First-principles data

formula & system & functional & remark & classical hole trapping barrier from configuration-coordinate potential energy curves, defect charge +1 before capture [eV] & ΔEb for h⁺ capture (Marcus), initial charge state +1 [eV] \\
\hline
monoclinic hafnium(IV) oxide & S_O, O site with Hf coordination number 3 and average bond distance 2.08 Å, supercell moment 0 μB for charge +2, 1 μB for charge +1 & r2SCAN meta-GGA & it has rearranged away from the named sites; one charge is never the lowest (negative U); the host also self-traps holes; such barriers missed their lab check, and real ones can be far lower & 0.04 & 0.03 \\